the reaction Cu(dmap)2* → Cu(CH3N(CH3)CH2C(CH3)O)(dmap)* + H* on Al-terminated θ-CuAl2(001) precovered with 2.7 CH3CH(CH2)CH3 per nm² (1.83 nm² cell, dmap: 1-dimethylamino-2-propoxide) was studied in harmonic transition-state theory on RPBE//rev-vdW-DF2 (remark: the surface itself rearranges; the search may have missed a lower arrangement of the layer; any barrier to entering the layer is left out; may be too fast, as any rise to the separated fragments isn't counted), where its log₁₀ of the reaction probability per gas-surface collision at 300 °C, without blocking by the layer equals -18.6.
Within r2SCAN+rVV10 on rev-vdW-DF2 geometries, an ordered monolayer of the amine C8H19N (R-NH2 → RNH2*, R = octyl) on uncovered (110) surface of GeO2 with the rutile structure (remark: this kind of calculation missed its lab check; sensitive to the slab's thickness; at one density or more, not every molecule is bonded to the surface) is found to have a SAM packing density with the lowest energy per adsorbate (2.8 vs 3.74 vs 4.2) of 2.80 molecules/nm².
An O atom (of a hydroxyl; neighbours Ga at 1.87 Å (which has 4 O), Zn at 2.03 Å (4 O); H at 0.976 Å; 0.98 Å from the defect) at interstitial H (charge -1; as a hydroxyl; nearest metals Ga at 2.3 Å, Zn at 2.4 Å, Ga at 2.6 Å, Ga at 2.7 Å and Zn at 2.8 Å) in a-Ga-Zn-O (cation ratio Ga:Zn = 1:2) was studied in HSE06 ΔSCF on r2SCAN geometries (remark: a learned potential made the glass; it may ionize in a larger cell; metals trap two of the electrons, and in HSE06 such forms are almost never as stable as charge +1; without the cell's charged background, about 0.2 eV higher per unit of positive charge), where its oxygen 1s core-level binding energy minus its mean value in the film without defects equals 1.17 eV.
VO(C2H5NO2)(OH)2(H2O)2+ + C2H5NO2 = VO2(C2H5NO2)2(H2O)+ + 2 H2O (in water) (ligand, in any protonation state: glycinate) was studied in ωB97M-V/SMD//B3LYP-D4 with no outer waters (remark: not checked against measurements, and ωB97M-V/SMD's mean absolute error on binding constants is 9.3 log units), where its log K at 25 °C equals 5.1 and its standard-state reaction Gibbs free energy (25 °C) equals -29.2 kJ mol⁻¹.
the aqueous cleavage of the Si-O bond of SiH2(SiH3)-OH (a cluster model of silicon) by water (helped by H3PO4) (3 additional explicit water molecules, 1 M etchant, associative mechanism) was studied in r2SCAN-D4/SMD//B3LYP-D4 (remark: this method missed its lab check), where its activation free energy at 25 °C (largest rise from the reactants or any earlier minimum) equals 62.5 kJ mol⁻¹ and its decadic logarithm of the Eyring–Polanyi rate per bond in s⁻¹ at 25 °C with etchant at 1 mol dm⁻³ equals 1.9.
aqueous H2O2 oxidation, with HCl participating, of the Ge–Si bond in a cluster mimicking SiGe (Ge(SiH3)3-SiH3) (+3 explicit H2O, [preassociated etchant] = 1 M, one-step oxidation) was studied in LC-ωPBE-D3(BJ)/SMD//B3LYP-D4 (remark: this method missed its lab check), where its ΔGRC relative to isolated reactants (T = 25 °C) equals 32.4 kJ mol⁻¹, its TS free energy vs. isolated reactants (Ge-O and Si-O made, Ge-Si and O-O broken, with H transfer) at 25 °C equals 160.4 kJ mol⁻¹ and its Gibbs energy ΔG of the post-reactive complex relative to the reactants at infinite separation (25 °C) equals -404.2 kJ mol⁻¹.
Sc on Ga's site next to a vacancy of Ga in wurtzite GaN (space group P63mc) (charge -2, spin 1/2, about C1 symmetry, nucleus: Ga with 4 N at 1.95 Å, 3.49 Å from the atom with the most spin) was studied in hybrid DFT (HSE06) (remark: the isotropic part lacks core polarization), where its ⁶⁹Ga isotropic hyperfine coupling equals -7.35 MHz and its b(⁶⁹Ga) (axial hf term, A∥ = a + 2b) equals 0.47 MHz.
the polar Pca2₁ phase of ZrO2 with 6.25 cat.% La and compensating vacancies on 1.56% of O sites (0% biaxially strained (001) film, disorder represented by a single Zr30La2O63 SQS, concerted polarization flip along the tetragonal pathway) was studied in HSE06 on r2SCAN+rVV10 geometries (remark: not checked against measurements), where its ferroelectric switching energy barrier equals 41.2 meV per formula unit.
the aqueous cleavage of the Hf-N bond of HfF3-NHHf(OH)3 (a cluster model of the oxidised surface of a nitride of Hf) by HCl (3 further explicit waters, etchant at 1 mol/L, its parts already together, a path on which the metal first binds the new group) was studied in PBE0-D3(BJ)/SMD//B3LYP-D4 (remark: this method missed its lab check; the change with temperature is unreliable; the metal has fewer neighbors than in many solids, so may react far more easily than its film; the metal may hold too few waters; ωB97M-V's barriers on metals are below measured ones; forms with a further bridge, which can be much lower, were left out), where its common logarithm of the transition-state theory (TST) rate per bond per second with 1 molar pre-associated etchant at 80 °C equals 3.9.
amorphous WO3 with one added Ru atom (cell average, taking the minimum-energy configuration from each cell) was studied in PBEsol on r2SCAN geometries (remark: not checked against measurements; a learned potential made the glass; charge or spin leaves the guest in some cells; inside a band), where its ε(+/0) − Ev equals 2.44 eV.
A Zn atom (bonded to 4 O; to 5 O without the defect; 3.45 Å from the defect) at an O vacancy with one H 3.7 Å away (charge -1; as H on metal; the missing O was bonded to 1 Ga and 3 Zn; the metals nearest to the vacant site are Ga at 1.3 Å, Ga at 1.7 Å, Zn at 2.3 Å, Zn at 3.3 Å and Zn at 3.4 Å) in amorphous In-Ga-Zn-O (In:Ga:Zn = 1:3:6) was studied in HSE06 on r2SCAN geometries (remark: such values missed their lab check; a learned potential made the glass; metals trap two of the electrons, and in HSE06 such forms are almost never as stable as charge +1), where its ⁶⁷Zn C_Q equals -16.2 MHz.
the ZrN/Al0.75Y0.25N/ZrN stack in short circuit ((0001)-oriented wurtzite film, Zr-terminated (111) electrodes) (idealized single-domain stack with sharp interfaces, film of 8 cation planes with minority cations ordered in zigzag chains, its in-plane lattice imposed on ZrN (NaCl prototype)) was studied in PBEsol with a finer k-mesh on r2SCAN+rVV10 geometries (remark: the same calculation in HSE06 missed its lab check; carriers spilled into the film in r2SCAN+rVV10, so barriers and fields reflect a pinned band edge, not the interface), where its Φn (P pointing away from the interface) equals -0.56 eV, its electron Schottky barrier height with polarization pointing toward the interface equals 1.00 eV, its depth of the valence-band maximum below the electrode Fermi level (P away from the interface) equals 3.27 eV and its Schottky barrier for holes ΦBp (P toward the contact) equals 1.71 eV.